Computed values

When SiH2OC(CH3)(CHC(CH3)(O))* → acac* + SiH2* on the Si-terminated IrSi(011) surface (b < a < c) (acac: acetylacetonate) is calculated with optB88-vdW//rev-vdW-DF2 (remark: not checked against measurements), the reaction energy (each species adsorbed separately) is 0.67 eV.
We ran optB88-vdW//rev-vdW-DF2 on the step in which adsorbed CCHCH2CCCH2CH2CHO and adsorbed O react to give adsorbed CCHCH2CCCH2CH2CO and adsorbed OH on Ir(211) (remark: not checked against measurements) and found that its reaction energy (each species adsorbed separately) is -0.21 eV.
We ran rev-vdW-DF2 on *CH2NH2 → *CHNH2 + *H on C54-TiSi2(111) (Si-terminated) (remark: not checked against measurements) and found that its reaction energy (each species adsorbed separately) is 0.27 eV.
When Al(CH3CH(CH2)CH3)F(ad) dissociation to AlF(ad) + CH3CH(CH2)CH3(ad) over Al3Ti(110) with Al termination is calculated with optB88-vdW//rev-vdW-DF2 (remark: this method puts whole depositions too far uphill), the reaction energy (each species adsorbed separately) is 0.63 eV.
When splitting of CH3CH(CH3)NC(CH3)NC(CH)CH3* into CH3CH(CH3)NCCH3* + CH3C(CH)N* on the mixed aluminum/nickel-terminated NiAl(110) surface is calculated with r2SCAN+rVV10//rev-vdW-DF2 (remark: not checked against measurements), the reaction energy (each species adsorbed separately) is 0.18 eV.
We ran rev-vdW-DF2 on the reaction RhO(cod)* → RhO* + cod* on Rh(111) (cod: 1,5-cyclooctadiene) (remark: this method puts whole depositions too far uphill) and found that its reaction energy (each species adsorbed separately) is 1.09 eV.
We ran RPBE//r2SCAN+rVV10 on the reaction PhPO3H2 → C6H6O3P* + H* (by O-H scission; PhPO3H2 = phenylphosphonic acid) on clean (110) surface of tungsten (1.13 nm² cell) (remark: not checked against measurements) and found that its reaction energy (from the separated reactants to the adsorbed products, with the surface annealed) is -3.17 eV.
We ran r2SCAN+rVV10 on the reaction Zr-O + H2 → Zr-H + H-O of one molecule with one Zr-O bond in non-crystalline ZrO2 (at one 2.01 Å bond picked for a low transition state, with the attacked Zr bonded to 7 O, and the leaving O to 2 Zr at an angle of 150° to the bond) (remark: this method missed its lab check on reaction energies; a learned potential made the glass; other bonds change too; the search is unsure in glasses with a metal; the attacked bond doesn't fully break) and found that its reaction energy (from the free gas and the empty glass, negative if favourable) is 0.42 eV.
When the decomposition of adsorbed SiHN(C(CH3)(NCH(CH3)2))(CH(CH3)2) to adsorbed N,N'-diisopropylacetamidinate and adsorbed SiH on the silicon-terminated (111) surface of CoSi2 (iPr-amd: N,N'-diisopropylacetamidinate) is calculated with r2SCAN+rVV10//rev-vdW-DF2 (remark: not checked against measurements), the reaction energy (each species adsorbed separately) is -0.47 eV.
We ran RPBE//rev-vdW-DF2 on the dissociation step *Ru(PF2)(PF3)2 → *Ru(PF2)(PF3) + *PF3 on the (0001) facet of Ru (remark: this method puts whole depositions too far uphill) and found that its reaction energy (each species adsorbed separately) is -0.06 eV.
When the reaction Al (adatom) + Si (top layer) → Al (top layer) + Si (adatom) (an adatom's exchange into the top layer) on 2×1-reconstructed clean Si(001) surface at −1.5% biaxial in-plane strain (2.29 nm² cell) is calculated with rev-vdW-DF2//r2SCAN+rVV10 (remark: not checked against measurements), the reaction energy is 0.50 eV and the reaction energy (to the product, at the best site found) is 0.17 eV.
We ran optB88-vdW//rev-vdW-DF2 on *Ti(NH2)Br2 → *Ti(NH)Br2 + *H on the N/Ti-terminated TiN(100) facet (remark: this method puts whole depositions too far uphill) and found that its reaction energy (each species adsorbed separately) is 0.32 eV.
We ran HSE06-D3(BJ)//r2SCAN+rVV10 on the etch step (*Si)(*SiH)2SiH + F2(g) → (*SiH)2SiHF + *SiF (F2 breaking the Si-Si back bond) on Si(110), with one H on each top Si atom (1.25 nm² cell) (remark: not checked against measurements) and found that its reaction energy (from the separated reactants to the product) is -6.91 eV.
When *HCOOH → *COOH + *H over Mo(321) is calculated with r2SCAN+rVV10//rev-vdW-DF2 (remark: not checked against measurements), the reaction energy (each species adsorbed separately) is -0.69 eV.
When the reaction [C4H10O2Si]H* + MoCl5 → [C4H10O2Si]MoCl4* + HCl at a full inhibitor layer of butyltrihydroxysilane (bound by Si(nBu)(OH)3 + H* → SiC4H11O2* + H2O; 2.8 per nm²) on amorphous SiO2 with 4.1 OH/nm² (1.45 nm² cell) is calculated with optB88-vdW//r2SCAN+rVV10 (remark: not checked against measurements; one patch of a glass that a learned potential made; the slab has a lower form), the reaction energy (from the separated reactants to the adsorbed products) is -0.75 eV.
We ran optB88-vdW//rev-vdW-DF2 on loss of a C atom from CH3C(C)O* to the Ni(111) surface, leaving CH3CO* + C* (remark: not checked against measurements) and found that its reaction energy (each species adsorbed separately) is 0.51 eV.
We ran ωB97M-V//r2SCAN+rVV10 on the reaction O-H* + MoO2Br2 → O-MoO2Br* + HBr on amorphous TiO2 with 4.1 OH/nm² (1.46 nm² cell) (remark: not checked against measurements; one patch of a glass that a learned potential made) and found that its reaction energy (from the separated reactants to the adsorbed products) is -1.07 eV, its reaction energy (from the separated reactants to the separated products) is -0.60 eV and its desorption energy of the gaseous product is 0.46 eV.
We ran rev-vdW-DF2 on the reaction Cu(C2H5)* → Cu* + C2H5* on Cu(111) (remark: this method puts whole depositions too far uphill) and found that its reaction energy (each species adsorbed separately) is 0.34 eV.
We ran HSE06-D3(BJ)//r2SCAN+rVV10 on the reaction N-H* + HfCp(NMe2)3 → N-Hf(C5H5)(NMe2)2* + HNMe2 (HfCp(NMe2)3 = (cyclopentadienyl)tris(dimethylamido)hafnium) at a full inhibitor layer of methanesulfonic acid (bound by MeSO3H + NH2* → CH3SO3* + NH3; 3.4 per nm²) on amorphous Si3N4, surface groups: 4.3 NH2/nm² + 4.3 NH/nm² (1.16 nm² cell) (remark: not checked against measurements; a spectator ligand has slipped on or left its metal; its edge-sharing tetrahedra may be unusually reactive; one patch of a glass that a learned potential made; the slab has a lower form) and found that its reaction energy (from the separated reactants to the adsorbed products) is 1.65 eV and its reaction energy (from the separated reactants to the separated products) is 1.61 eV.
When the dissociation of SiIN(C(CH3)(NCH3))(CH3)* into Me-amd* and SiI* on Ni/Si-terminated NiSi(111) (Me-amd: N,N'-dimethylacetamidinate) is calculated with r2SCAN+rVV10//rev-vdW-DF2 (remark: not checked against measurements), the reaction energy (each species adsorbed separately) is -1.02 eV.
When SiHCl3* -> SiCl3* + H* on RhSi(011) with the MnP structure, Si-terminated, in the b < a < c setting is calculated with optB88-vdW//rev-vdW-DF2 (remark: not checked against measurements), the reaction energy (each species adsorbed separately) is -0.94 eV.
When dissociation of adsorbed SiFCH3 into adsorbed SiCH3 and an adsorbed F atom on Ni-terminated δ-Ni2Si(100) (axes b < a < c) is calculated with RPBE//rev-vdW-DF2 (remark: not checked against measurements), the reaction energy (each species adsorbed separately) is 0.19 eV.
When the reaction O-[C3H7Cl2Si]* + MoCl5 → O-MoCl4* + [C3H7Cl2Si]Cl at a full inhibitor layer of trichloro(propyl)silane (bound by Si(nPr)Cl3 + H* → SiC3H7Cl2* + HCl; 2.7 per nm²), less one molecule per cell, on amorphous Al2O3 with 7.2 OH per nm² (1.11 nm² cell) is calculated with optB88-vdW//r2SCAN+rVV10 (remark: not checked against measurements; one patch of a glass that a learned potential made; the slab has a lower form), the reaction energy (from the separated reactants to the adsorbed products) is -0.73 eV and the reaction energy (from the separated reactants to the separated products) is -0.15 eV.
When the reaction Ta(N(CH3)2)3(NH3)* → Ta(N(CH3)2)3* + NH3* on N-terminated ε-TaN(10-11) is calculated with RPBE//rev-vdW-DF2 (remark: this method puts whole depositions too far uphill), the reaction energy (each species adsorbed separately) is -1.29 eV.